DFT results

TiO2/SiO2 superlattice (anatase structure, (100) orientation), 2 and 1 cation planes in turn, stress-free, space group P1, the ideal anatase cell's axes by LDA (remark: the same calculation in PBEsol on the r2SCAN+rVV10 structure missed its lab check) -> ion-clamped dielectric constant in the a direction 5.44, high-frequency dielectric constant along b 5.54, ε∞ (E ∥ c) 5.12